Calculated properties

γ-Si3N4, biaxial ε_∥ = +1.2%, (001) plane; GFN1-xTB (tight binding); effective mass of electrons 0.99 m₀ [lab value: Si3N4 (amorphous): electron mass = 0.5 m_e (film, approximate value)]
LuNbO2Se2 in P-4m2; MACE-MPA-0 (machine-learned potential); volume per atom 21.1 Å³/atom